Simulation summary

compound	space group	case	theory	remark	result	experimental value
SeO2	P21	-	PBEsol+D3	doubtful: it relaxed to a cell whose proportions differ from the given one's by over 8%	formation energy -0.49 eV atom⁻¹	SeO2 (P42/mbc): formation enthalpy = -225 kJ/mol (298 K)
EuAg2GeSi	I4mm	-	r2SCAN	-	net magnetic moment μ 1.36 μB/atom	-
Mg₃Zn₃Se₄Te₂	P3m1	on the lattice of Mg3Cd3Se4Te2	PBEsol	-	stiffness matrix element C13 14.24 GPa; stiffness matrix element C33 65.30 GPa; stiffness matrix element C44 15.59 GPa; Poisson's ratio (Voigt–Reuss–Hill average) 0.250; speed of sound (longitudinal, polycrystalline) 3.687 km/s; transverse sound velocity vt of the polycrystalline aggregate 2.130 km/s	-
Ta₂MnFeIr₂Al₂	P4̄m2	-	PBEsol	-	stiffness matrix element C44 127.9 GPa; Poisson's ratio (Voigt–Reuss–Hill average) 0.307; speed of sound (longitudinal, polycrystalline) 5.377 km/s; transverse sound velocity vt of the polycrystalline aggregate 2.835 km/s; ΘD (elastic) 392.5 K	-